DFT results

Q: What does LDA give for MgAlIn2 in I-4m2?
A: The average DOS within approximately ±0.2 eV of the Fermi level is 0.393 states/eV per atom and the average band velocity magnitude at EF is 12.63 10⁵ m/s.

Task: estimate the LDA (VWN) result for tetragonal lanthanum scandium tin nitride La2Sc2Sn2N in I4/mmm.
Answer: average DOS within approximately ±0.2 eV of the Fermi level 0.922 states/eV per atom

Q: What does GGA-PBEsol give for TaAu in P4/nmm (-2.4% uniaxial strain along [100])?
A: The average DOS within approximately ±0.2 eV of the Fermi level is 0.778 states/eV per atom, the average band velocity magnitude at EF is 5.043 10⁵ m/s and the applied uniaxial stress (σ > 0 for tension) is -4.542 GPa.

Task: estimate the BLYP result for orthorhombic La2ZnGa intermetallic in Pmm2.
Answer: average DOS within approximately ±0.2 eV of the Fermi level 0.871 states/eV per atom and average band velocity magnitude at EF 2.592 10⁵ m/s

Q: What does WC give for AgYScAl in F-43m?
A: The average DOS within approximately ±0.2 eV of the Fermi level is 0.864 states/eV per atom and the average band velocity magnitude at EF is 2.652 10⁵ m/s.

Task: estimate the HSE result for orthorhombic titanium zirconium boride TiZrB2 in Amm2.
Answer: average DOS within approximately ±0.2 eV of the Fermi level 0.428 states/eV per atom and average band velocity magnitude at EF 4.845 10⁵ m/s

Task: estimate the LDA result for ZrTaSnS6 in P3m1 (at 3 GPa).
Answer: average DOS within approximately ±0.2 eV of the Fermi level 0.269 states/eV per atom

Q: What does HSE12s give for monoclinic Lu2CuAl3 intermetallic in Cm?
A: The average DOS within approximately ±0.2 eV of the Fermi level is 0.508 states/eV per atom.

Q: What does HSE give for BaCaZn2Al2 in P-3m1?
A: The average DOS within approximately ±0.2 eV of the Fermi level is 0.393 states/eV per atom, the G_VRH is 31.99 GPa, the E_Hill is 76.41 GPa, the elastic modulus C11 is 103.8 GPa, the elastic modulus C12 is 20.94 GPa and the elastic modulus C13 is 14.23 GPa.

Q: What does GGA-PBEsol give for trigonal GaAl3AsBi3 in P3m1 (on the lattice of GaAl3AsSb3)?
A: The average DOS within approximately ±0.2 eV of the Fermi level is 0.071 states/eV per atom.

Q: What does LAK give for tetragonal barium silver nitride BaAgN2 in P4/mmm (on the lattice of BaAgO2)?
A: The average DOS within approximately ±0.2 eV of the Fermi level is 1.173 states/eV per atom and the average band velocity magnitude at EF is 2.923 10⁵ m/s.

Task: estimate the GGA-PBEsol result for tetragonal CaPtAl3 intermetallic in I4mm.
Answer: average DOS within approximately ±0.2 eV of the Fermi level 0.428 states/eV per atom, G_VRH 33.26 GPa, E_Hill 88.18 GPa, elastic modulus C11 116.6 GPa, elastic modulus C12 50.06 GPa and elastic modulus C13 75.84 GPa

Measurements on MnAl (τ, P4/mmm) find an ordered moment of 1.94 μB (for Mn).
Task: estimate the GGA-PBEsol result for orthorhombic MnAl intermetallic in Cmcm.
Answer: average DOS within approximately ±0.2 eV of the Fermi level 0.605 states/eV per atom, average band velocity magnitude at EF 3.450 10⁵ m/s, spin polarization near EF -14.77 % and largest on-site spin moment 2.410 μ_B

Task: estimate the SCAN result for Nb4InAlC2 in P-6m2.
Answer: average DOS within approximately ±0.2 eV of the Fermi level 0.416 states/eV per atom

Q: What does GGA-PBEsol give for hexagonal molybdenum arsenide MoAs in P-6m2 (on the lattice of MoP)?
A: The average DOS within approximately ±0.2 eV of the Fermi level is 0.386 states/eV per atom and the average band velocity magnitude at EF is 6.199 10⁵ m/s.

Q: What does r²SCAN+rVV10 give for tetragonal Ti2Mo intermetallic in I4/mmm?
A: The average DOS within approximately ±0.2 eV of the Fermi level is 1.547 states/eV per atom and the average band velocity magnitude at EF is 2.751 10⁵ m/s.

Task: estimate the GGA-PBEsol result for tetragonal BePbGe2P4 in I-4 (on the lattice of BeCdGe2P4).
Answer: average DOS within approximately ±0.2 eV of the Fermi level 0.477 states/eV per atom

Q: What does SG4 give for Hf2TiSe4Te2 in P3m1 (+2.25% shear strain between [11-20] and [0001])?
A: The average DOS within approximately ±0.2 eV of the Fermi level is 0.263 states/eV per atom.

Task: estimate the optPBE-vdW result for orthorhombic HfRhPdAg intermetallic in Pmmm.
Answer: average DOS within approximately ±0.2 eV of the Fermi level 0.226 states/eV per atom and average band velocity magnitude at EF 3.374 10⁵ m/s

Q: What does HSE give for Ta3Mo in Cmmm?
A: The average DOS within approximately ±0.2 eV of the Fermi level is 0.815 states/eV per atom.

Q: What does WC give for cubic LaYAg2 intermetallic in Fm-3m?
A: The average DOS within approximately ±0.2 eV of the Fermi level is 0.879 states/eV per atom and the average band velocity magnitude at EF is 3.353 10⁵ m/s.

Task: estimate the BEEF-vdW result for orthorhombic Ba2Pd3Ga intermetallic in Pmm2.
Answer: average DOS within approximately ±0.2 eV of the Fermi level 0.478 states/eV per atom

Task: estimate the GGA-PBEsol result for rhombohedral InGa4As3Sb2 in R3m.
Answer: average DOS within approximately ±0.2 eV of the Fermi level 0.031 states/eV per atom, G_VRH 32.39 GPa, E_Hill 81.87 GPa, elastic modulus C11 104.5 GPa, elastic modulus C12 36.87 GPa and elastic modulus C13 30.19 GPa

Task: estimate the r²SCAN result for tetragonal barium palladium tin silicide BaPdSnSi2 in I4mm.
Answer: average DOS within approximately ±0.2 eV of the Fermi level 0.348 states/eV per atom

Task: estimate the LDA result for Zr3N2 in R-3m.
Answer: average DOS within approximately ±0.2 eV of the Fermi level 0.563 states/eV per atom

Q: What does GGA-PBEsol give for trigonal TaV2SiC4 in P3m1?
A: The average DOS within approximately ±0.2 eV of the Fermi level is 0.610 states/eV per atom, the G_VRH is 80.22 GPa, the E_Hill is 214.0 GPa, the elastic modulus C11 is 346.0 GPa, the elastic modulus C12 is 148.8 GPa and the elastic modulus C13 is 148.8 GPa.

Q: What does r²SCAN+SOC give for tetragonal ZrCdGa2 intermetallic in P4/mmm?
A: The average DOS within approximately ±0.2 eV of the Fermi level is 0.280 states/eV per atom.

Task: estimate the r²SCAN result for cubic InGa2 intermetallic in Fd-3m (on the lattice of MgGa2).
Answer: average DOS within approximately ±0.2 eV of the Fermi level 0.369 states/eV per atom

Task: estimate the OFR2 result for MAX-phase Mo2GaC (-1% uniaxial strain along [1-100]).
Answer: average DOS within approximately ±0.2 eV of the Fermi level 0.562 states/eV per atom

Q: What does HSE give for orthorhombic Sc2NiZn intermetallic in Amm2?
A: The average DOS within approximately ±0.2 eV of the Fermi level is 0.588 states/eV per atom and the average band velocity magnitude at EF is 3.104 10⁵ m/s.

Q: What does r²SCAN give for tetragonal lanthanum nickel tin germanide LaNiSn2Ge in I4mm?
A: The average DOS within approximately ±0.2 eV of the Fermi level is 0.278 states/eV per atom, the direction-averaged ωp is 4.048 eV, the ħω_p,ab is 4.692 eV, the Drude plasma energy ħω_p along the c axis is 2.263 eV, the directionally averaged resistivity–mean free path product is 23.34 10⁻¹⁶ Ω m² and the (ρλ)_ab is 17.64 10⁻¹⁶ Ω m².

Task: estimate the GGA-PBEsol result for CaYC4 in Cmmm (+2% uniaxial strain along [001]).
Answer: average DOS within approximately ±0.2 eV of the Fermi level 0.152 states/eV per atom, strain energy per atom 2.821 meV/atom and applied uniaxial stress (σ > 0 for tension) 3.056 GPa